Computed values

- C18H38FeN14Ni (P-1): r2SCAN+rVV10 other spins edge below the valence band top 0.44 eV, other spins edge above the conduction band bottom 1.31 eV
- VH2P3O10 (P21/c): r2SCAN+U other spins edge below the valence band top 2.17 eV, other spins edge above the conduction band bottom 1.28 eV
- Cs2Cu2CrS4 (P42/mcm): DFT-r2SCAN other spins edge below the valence band top 0.51 eV, other spins edge above the conduction band bottom 0.70 eV
- CsRbIrF6 (P312): DFT-r2SCAN other spins edge below the valence band top 0.29 eV, other spins edge above the conduction band bottom 2.73 eV
- Ba2UVO6 (R-3m): r2SCAN+U other spins edge below the valence band top 2.02 eV, other spins edge above the conduction band bottom 0.90 eV
- CsO2 (C2/m): DFT-r2SCAN other spins edge below the valence band top 0.57 eV, other spins edge above the conduction band bottom 3.40 eV
- SrVF6 (P-1): r2SCAN+U other spins edge below the valence band top 2.31 eV, other spins edge above the conduction band bottom 0.76 eV
- Na2InNpCl6 (R3): r2SCAN+U other spins edge below the valence band top 0.72 eV, other spins edge above the conduction band bottom 0.55 eV
- Cs2KMo3F12 (R-3m): r2SCAN+U other spins edge below the valence band top 0.30 eV, other spins edge above the conduction band bottom 0.11 eV
- CsMgTiBr6 (C2): r2SCAN+U+rVV10 other spins edge below the valence band top 1.13 eV, other spins edge above the conduction band bottom 0.67 eV
- Na3NpBr6 (P21/c): r2SCAN+U other spins edge below the valence band top 1.52 eV, other spins edge above the conduction band bottom 0.77 eV
- RbK2GdNb2O8 (P-3m1): DFT-r2SCAN other spins edge below the valence band top 0.00 eV, other spins edge above the conduction band bottom 0.21 eV
- brownmillerite Sr2Mn2O5 (Ima2): r2SCAN+U other spins edge below the valence band top 0.72 eV, other spins edge above the conduction band bottom 0.13 eV
- La3FeO6 (Cmc21): r2SCAN+U other spins edge below the valence band top 0.44 eV, other spins edge above the conduction band bottom 1.06 eV
- K2EuO3 (C2/c): DFT-r2SCAN other spins edge below the valence band top 0.81 eV, other spins edge above the conduction band bottom 4.28 eV
- IrSe2Br12 (C2/m): r2SCAN+rVV10 other spins edge below the valence band top 0.14 eV, other spins edge above the conduction band bottom 1.51 eV
- FeInGaF6 (C2): r2SCAN+U other spins edge below the valence band top 0.68 eV, other spins edge above the conduction band bottom 0.12 eV
- Mn6O11F (Cm): r2SCAN+U other spins edge below the valence band top 0.79 eV, other spins edge above the conduction band bottom 0.14 eV
- NaBaFeH6 (F-43m): DFT-r2SCAN other spins edge below the valence band top 0.69 eV, other spins edge above the conduction band bottom 0.67 eV
- GaMoF6 (R-3): r2SCAN+U other spins edge below the valence band top 2.98 eV, other spins edge above the conduction band bottom 0.30 eV
- manganese(II) metaphosphate (C2/c): r2SCAN+U other spins edge below the valence band top 0.06 eV, other spins edge above the conduction band bottom 0.23 eV
- PdP3O9 (Cc): DFT-r2SCAN other spins edge below the valence band top 0.75 eV, other spins edge above the conduction band bottom 0.42 eV
- SrRh2F11 (I4/mcm): DFT-r2SCAN other spins edge below the valence band top 0.40 eV, other spins edge above the conduction band bottom 1.77 eV
- CeYO2Te (I4mm): DFT-r2SCAN other spins edge below the valence band top 1.24 eV, other spins edge above the conduction band bottom 0.29 eV
- Ca2V(PO4)(P2O7) (P21/c): r2SCAN+U other spins edge below the valence band top 1.27 eV, other spins edge above the conduction band bottom 1.27 eV
- C10H20CuN2O4 (P1): r2SCAN+rVV10 other spins edge below the valence band top 0.63 eV, other spins edge above the conduction band bottom 2.24 eV
- Cs2TlMoF6 (Fm-3m): r2SCAN+U other spins edge below the valence band top 1.33 eV, other spins edge above the conduction band bottom 0.22 eV
- CsRbNpCl6 (P-31c): r2SCAN+U other spins edge below the valence band top 0.51 eV, other spins edge above the conduction band bottom 0.65 eV
- BaBeNpN3 (P-1): DFT-r2SCAN other spins edge below the valence band top 1.01 eV, other spins edge above the conduction band bottom 0.46 eV
- MgNiCo3O8 (R-3m): r2SCAN+U other spins edge below the valence band top 0.48 eV, other spins edge above the conduction band bottom 0.10 eV
- Ga-1212 Sr2EuCu2GaO7: r2SCAN+U other spins edge below the valence band top 0.08 eV, other spins edge above the conduction band bottom 0.62 eV
- TiVO4 (C2): r2SCAN+U other spins edge below the valence band top 1.56 eV, other spins edge above the conduction band bottom 0.59 eV